Calculated properties

crystal; space group; case; functional; result
WSnS4; Cm; Fe substituting for W, 1 in 6; r2SCAN+rVV10; "unit-cell parameter a 12.11 angstrom; b-axis lattice constant 3.360 angstrom; c-axis lattice parameter 6.196 angstrom; mean dopant–neighbour distance over the 6 closest atoms 2.369 angstrom; lattice volume change on a per-atom basis -1.312 %"
InS2Sb3Te4; P1, No. 1; atomically thin sheet, 2L; r2SCAN+D3(BJ); m_e* 0.34 m_0
SrPt4ZnSb; P-1; neutral Pt vacancy (site 2 of 4), 42-atom cell; HSE06 hybrid DFT; mean density of states in a window of roughly ±0.4 eV centred on E_F 0.274 states/eV per atom
hafnium titanium nitride (HfTiN); P3m1, No. 156; S incorporated on the N sublattice, 1-in-9 replacement; MACE-MPA-0 (machine-learned potential); energy of substitution 1.79 eV